{"compound": "adsorbate-free Cu (100) facet", "system": "surface Cu atom (bonded to 8 Cu, and to N of the adsorbate; 0.2 Å above the adsorbate-free surface's top heavy atom; one of 3 alike) beside the adsorbed product of the step Ti(NMe2)4 → Ti(NMe2)3* + NMe2*, coverage 0.99 per nm²", "method": "PBEsol ΔSCF on r²SCAN+rVV10 geometries", "remark": "its lab check passed, but had no case like this; the product may have lower forms", "binding energy of the Cu 2p3/2 photoemission line (zero at the Fermi level, calibrated using one measured line) [eV]": 932.40, "binding energy offset of the copper 2p3/2 photoemission peak from the substrate's own peak [eV]": -0.42}